Simulation summary

When Mg2Ru2In in Cmmm is calculated with DFT (r2SCAN), the mean Bader atomic volume of magnesium is 6.7 Å3, the mean Bader atomic volume of ruthenium is 26.4 Å3 and the mean Bader atomic volume of indium is 25.1 Å3.